Simulation summary

BaMgBiBr (space group R-3m) | GGA-PBEsol | orientationally averaged effective hole mass (harmonic average) 0.325 mₑ | Voigt–Reuss–Hill shear modulus 15.76 GPa | VRH-averaged elastic modulus E 40.31 GPa | elastic stiffness coefficient c11 52.49 GPa | elastic stiffness coefficient c12 22.95 GPa
Zr2TiSiO8 (space group Imm2) | rigid-ion Morse (force field) (remark: without LO-TO splitting) | ω_max(Γ) 1022 cm⁻¹
WCo2Ni (space group I4/mmm) | HISS | V/N 11 Å³ per atom
CaCdCu4 (space group F-43m) | GGA-PBEsol | compression modulus 98 GPa
HgSbP (space group Cm) | r2SCAN+D3(BJ) | V/N 28 Å³ per atom
Sn4Ge7Si (space group P3m1), -3% biaxial strain in the (0001) plane, other dimensions held | GGA-PBEsol | lowest Γ-point phonon frequency excluding acoustic modes (imaginary reported as negative) 21.84 cm⁻¹
Ru3Al2Si (space group Cmmm) | r²SCAN (remark: without LO-TO splitting) | ω_max(Γ) 366 cm⁻¹
Cd2MnSe3 (space group P6_3mc) | DFT-LDA (remark: not the ground state) | largest local spin magnetic moment μ_spin 4.251 μ_B
RbMgTeI (space group P3m1) | PET-OMAD-S (machine-learned potential) | elastic stiffness coefficient c44 4.88 GPa | νH 0.346 | aggregate compressional wave velocity VP 2.772 km s⁻¹ | vt (polycrystal) 1.346 km s⁻¹ | θD from the mean sound velocity 132.5 K
Nb2CuC (space group R-3m), on the lattice of Nb2AuC | r²SCAN | lowest Γ-point phonon frequency excluding acoustic modes (imaginary reported as negative) 84.52 cm⁻¹
Ti2PtNiCu2Al2 (space group P-4m2) | r²SCAN | formation energy -0.6 eV atom⁻¹
sodium sulfhydrate (space group P2_1/m) | AFQMC | cohesive energy Ec 2.991 eV atom⁻¹
CuGeAsSe (space group R3m) | GGA-PBEsol (remark: metallic, and in good metals electrons carry most of the heat; the lattice part leaves out scattering by electrons, so may be too high) | lowest Γ-point phonon frequency excluding acoustic modes (imaginary reported as negative) 52.42 cm⁻¹ | lattice thermal conductivity at 300 K, averaged over x, y and z 14.10 W/mK | lattice thermal conductivity perpendicular to the c axis at 300 K 14.71 W/mK | isotopically pure lattice thermal conductivity κ_pure at 300 K, averaged over x, y and z 14.49 W/mK
HgTe (space group C222) | mBEEF | average DOS within approximately ±0.4 eV of the Fermi level 0.083 states/eV per atom
RaMgBiH (space group P3m1) | r²SCAN | orientationally averaged effective hole mass (harmonic average) 0.346 mₑ
ordered GaTe0.5S0.5 (space group R3m) | OFR2 | average DOS within approximately ±0.2 eV of the Fermi level 0.237 states/eV per atom | average vF 7.160 10⁵ m/s